First-principles data

According to DFT-HSE06, the point defect Br_{O} in Y3Al5O12 garnet has a nearest-neighbour Br–Al distance, charge state +1 of 2.31 Å, a distance of the Br atom from the lattice site, charge +1 of 0.35 Å, a nearest-neighbour Br–Al distance, charge state 0 of 2.30 Å, a distance of the Br atom from the lattice site, charge 0 of 0.29 Å, a nearest-neighbour Br–Al distance, charge state -1 of 2.40 Å and a distance of the Br atom from the lattice site, charge -1 of 0.38 Å.

At the DD-RSH-CAM level, the point defect Br_{Sb} in Al2 As1 Sb1 (space group P-4m2, tetragonal) (an ordered alloy) shows a nearest-neighbour Br–Al distance, charge state 0 of 2.45 Å and a distance of the Br atom from the lattice site, charge 0 of 0.96 Å.